oxygen vacancy (V_O) in amorphous indium gallium zinc oxide with In:Ga:Zn = 2:1:3, 162-atom cell, configuration 4
functional: r2SCAN
remark: a learned potential made the glass; not checked against measurements; corrected for the glass's own relaxation
long-range migration enthalpy E_m from the ground-state site, q = +2: 1.53 eV

gas-phase ion-pair formation e⁻ + SnH2Ph → SnHPh⁺ + H⁻ + e⁻
functional: B2GP-PLYP-D3(BJ)//ωB97X-D3(BJ)
remark: not checked against measurements
thermochemical threshold at 0 K: 9.10 eV

beta-gallium(III) oxide, Cl_O defect, threefold-coordinated O site with two octahedral Ga neighbors, +1 charge state, free-carrier scattering neglected, defect concentration 1 × 10²⁰ cm⁻³
functional: PBEsol (partly with r2SCAN force constants) + T-matrix and Boltzmann transport
remark: the same calculation in r2SCAN missed its lab check on dopants that give free carriers; the longest shear waves are probably too slow
mean rate of pure mass-difference scattering of phonons by defects at 1 THz: 0.0069 ns⁻¹

cluster of 2 Pt atoms on Ta(110), minimum-energy configuration found, non-reacted with the surface
functional: PBEsol
remark: the same calculation in r2SCAN+rVV10 missed its lab check
−E_form per atom of the adsorbed cluster, relative to isolated adatoms (positive = stable): -0.04 eV
E_detach (one atom to an isolated adatom): -0.08 eV
E_f/atom, referenced to the bulk metal: -1.21 eV